Q: What does HSE06 give for Al-site Li paired with Al-site Y in wurtzite AlN (space group P6_3mc) (charge -1, spin 1/2, about Cs symmetry, nucleus: Al with 4 N at 1.87 to 1.90 Å, 3.09 Å from the atom with the most spin) (remark: the isotropic part lacks core polarization)?
A: The a_iso(²⁷Al) is 3.43 MHz and the ²⁷Al anisotropic hyperfine constant b (A∥ = a + 2b) is 0.40 MHz.